At the vdW-DF-C09 level, MgCd2ZnSe4 in Cm shows a heat of formation of -0.72 eV atom⁻¹.

At the DFT-PBE level, rhombohedral ordered Ge1.5Si1.5N4 in No. 166 (remark: doubtful) shows a heat of formation of -0.41 eV atom⁻¹.

At the DFT-PBE level, orthorhombic HfZrS3O in No. 38 shows a heat of formation of -1.90 eV atom⁻¹.

According to DFT-PBE, trigonal Pb2ZnS2Se in No. 156 has a heat of formation of -0.50 eV atom⁻¹.

According to PBE+rVV10L, monoclinic In2GeSiO7 in No. 8 (remark: doubtful: it includes the strain energy of another functional's geometry) has a heat of formation of -1.99 eV atom⁻¹.

According to MACE-MPA-0 (machine-learned potential), tetragonal SrEuTi2O6 in No. 121 has a heat of formation of -3.30 eV atom⁻¹.

At the PET-OMat-S (machine-learned potential) level, cubic HfMoCo4 in No. 216 shows a heat of formation of -0.13 eV atom⁻¹.

At the PET-OMAD-S+D3(BJ) (machine-learned potential) level, orthorhombic Ga3AlAs3Bi in No. 38 shows a heat of formation of -0.15 eV atom⁻¹.

At the DFT-PBE level, Ba4SrZr5O15 in Cmmm shows a heat of formation of -3.27 eV atom⁻¹.

According to DFT-r2SCAN, tetragonal BaTaNO2 in No. 123 has a heat of formation of -2.62 eV atom⁻¹.

According to revPBE, MgZnO2 in P3m1 has a heat of formation of -1.90 eV atom⁻¹.

According to LAK, rhombohedral MgCd2ZnO4 in No. 160 (remark: doubtful: it includes the strain energy of another functional's geometry) has a heat of formation of -1.79 eV atom⁻¹.

At the vdW-DF2 level, trigonal YScN2 in No. 156 (remark: doubtful: it includes the strain energy of another functional's geometry) shows a heat of formation of -2.07 eV atom⁻¹.

According to SevenNet-0 (machine-learned potential), cubic ordered Ba0.5Ca0.5 in No. 221 has a heat of formation of -0.02 eV atom⁻¹.

According to DFT-r2SCAN, monoclinic PbCdSnTe3 in No. 8 (remark: doubtful: it includes the strain energy of another functional's geometry) has a heat of formation of -0.38 eV atom⁻¹.

According to MACE-MPA-0+D3(BJ) (machine-learned potential), Sr2HfTiO6 in P4/mmm has a heat of formation of -3.49 eV atom⁻¹.

According to DFT (LDA), YSc5N6 in Pmmm (remark: doubtful: it includes the strain energy of another functional's geometry) has a heat of formation of -2.48 eV atom⁻¹.

At the rev-vdW-DF2 level, orthorhombic PbGe7 in No. 25 (remark: doubtful: it includes the strain energy of another functional's geometry) shows a heat of formation of 0.14 eV atom⁻¹.

According to DFT-r2SCAN, trigonal In4PAs2Sb in No. 156 (P3m1 configuration, 30% heteroatomic pairs) has a heat of formation of -0.31 eV atom⁻¹.

At the MACE-MPA-0 (machine-learned potential) level, Ge2HfSnO6 in I4/m shows a heat of formation of -1.88 eV atom⁻¹.

At the PET-OMat-S (machine-learned potential) level, hexagonal Li2Ag in No. 191 shows a heat of formation of -0.18 eV atom⁻¹.

At the SevenNet-0 (machine-learned potential) level, hexagonal WMoAs2I2 in No. 187 (remark: doubtful: it includes the strain energy of another functional's geometry) shows a heat of formation of 0.14 eV atom⁻¹.

According to DFT-PBEsol, monoclinic Hf3Si3N8 in No. 5 has a heat of formation of -1.33 eV atom⁻¹.

According to DFT-PBE, orthorhombic AlB2N2P in No. 44 (remark: doubtful: it includes the strain energy of another functional's geometry) has a heat of formation of -0.80 eV atom⁻¹.